Computed values

TPSS run on Li2AgSn (space group F-43m), at 10 GPa finished: density of states within about 0.2 eV of the Fermi energy = 0.228 states/eV per atom, Fermi velocity averaged over the Fermi surface = 11.07 10⁵ m/s
GGA-PBE run on NbC (niobium monocarbide) (space group P-6m2), at the lattice parameters of NbN finished: density of states within about 0.2 eV of the Fermi energy = 0.702 states/eV per atom
GGA-PBEsol run on AuNaCl2 (space group Amm2), at 2 GPa finished: density of states within about 0.2 eV of the Fermi energy = 0.085 states/eV per atom
GFN1-xTB (tight binding) run on AlB3N2P2 (space group P3m1) finished: density of states within about 0.2 eV of the Fermi energy = 0.196 states/eV per atom
GGA-PBE run on orthorhombic nickel monosilicide (space group Pnma), at 10 GPa finished: density of states within about 0.2 eV of the Fermi energy = 0.234 states/eV per atom
r2SCAN+rVV10 run on Ni3Pd3FeMn (space group Pmmm) finished: density of states within about 0.2 eV of the Fermi energy = 0.471 states/eV per atom, spin polarization around the Fermi energy = -42.94 %, largest single-site spin moment (m_max) = 3.986 μB
GGA-PBEsol run on B2 ScRu (space group Pm-3m) finished: density of states within about 0.2 eV of the Fermi energy = 0.902 states/eV per atom, Fermi velocity averaged over the Fermi surface = 5.292 10⁵ m/s, Voigt–Reuss–Hill shear modulus = 57.85 GPa, E_VRH = 154.6 GPa, elastic constant C11 = 260.2 GPa, elastic constant C12 = 106.3 GPa [measured: Young's modulus = 155 GPa (B2)]
DFT-LDA run on NbHfS4 (space group I-4m2), at 5 GPa finished: density of states within about 0.2 eV of the Fermi energy = 0.340 states/eV per atom
RPBE run on TiN (titanium mononitride) finished: density of states within about 0.2 eV of the Fermi energy = 0.437 states/eV per atom, Fermi velocity averaged over the Fermi surface = 6.870 10⁵ m/s
vdW-DF run on hexagonal close-packed zinc, +1.5% (11-20) biaxial strain finished: density of states within about 0.2 eV of the Fermi energy = 0.220 states/eV per atom, Fermi velocity averaged over the Fermi surface = 13.02 10⁵ m/s, strain energy = 4.434 meV atom⁻¹, average in-plane stress (tensile positive) = 2.849 GPa
GGA-PBE run on ZrMo3N4 (space group Cmmm), on the lattice of ZrTi3N4 finished: density of states within about 0.2 eV of the Fermi energy = 0.630 states/eV per atom
PBE+D3(BJ) run on ordered ReS0.5Se1.5 (space group P3m1) finished: density of states within about 0.2 eV of the Fermi energy = 0.732 states/eV per atom
rev-vdW-DF2 run on Cr2OTeI2 (space group Pmm2) finished: density of states within about 0.2 eV of the Fermi energy = 0.606 states/eV per atom, spin polarization around the Fermi energy = 90.77 %, largest single-site spin moment (m_max) = 3.327 μB
GGA-PBEsol run on NiLa2SiO6 (space group P4/mmm), at 6 GPa finished: density of states within about 0.2 eV of the Fermi energy = 0.157 states/eV per atom, spin polarization around the Fermi energy = -60.03 %, largest single-site spin moment (m_max) = 0.412 μB
GGA-PBEsol run on GaAgCaSb2 (space group P3m1), -0.5% (10-10) biaxial strain finished: density of states within about 0.2 eV of the Fermi energy = 0.287 states/eV per atom, strain energy = 0.183 meV atom⁻¹, average in-plane stress (tensile positive) = -0.225 GPa
r2SCAN meta-GGA run on α-thallium metal finished: density of states within about 0.2 eV of the Fermi energy = 0.409 states/eV per atom